Compound & Space group & System & Method & Remark & Result \\
\hline
monoclinic Sn$_{2}$Ir$_{2}$SeS & Pc & +2.4% biaxial strain parallel to (010), zero out-of-plane strain & DFT-HSE06 & doubtful & directionally averaged hole effective mass (harmonic mean) 0.313 m_0 \\
NiAu5Ga2Bi2 & P3m1 & - & PET-OMat-S (machine-learned potential) & doubtful: it relaxed to a cell whose proportions differ from the given one's by over 8% & formation energy -0.03 eV atom⁻¹ \\